DFT results

Within rev-vdW-DF2, Rh(C₂H₅)F on Al/Rh-terminated RhAl(110) is found to have a shortest Rh–Al bond length between adsorbate and surface of 2.36 Å, a d_min(Rh_ads-Rh_surf) of 2.55 Å, a shortest F–Al bond length between adsorbate and surface of 1.76 Å, a longest rhodium-carbon bond length in the adsorbate of 2.42 Å, a longest carbon-hydrogen bond length in the adsorbate of 1.15 Å and a C–C bond length in the adsorbate of 1.51 Å.